Calculated properties

formula, space group, system, theory, remark, ab-plane electron-phonon resistivity at 300 K [μΩ-cm], phonon contribution to the c-axis resistivity at 300 K [μΩ-cm], e-ph coupling constant, electron MFP at 300 K [nm]
TaMo2SiC4, P3m1, -, DFT-r2SCAN, -, 34.45, 310.6, 0.568, 5.318
LaPd2Ga, #166, keeping the LaPd2Sn lattice, DFT-r2SCAN, -, 21.50, 74.09, 0.661, 4.691
Hf3Ni, #123, -, DFT-r2SCAN, "doubtful: differences from other cells or methods may come from unequal k-meshes, smearings or other settings", 60.40, 66.32, 0.807, 2.209
Ta3ZrC4, P-6m2, -, DFT-r2SCAN, -, 60.15, 41.82, 0.912, 3.542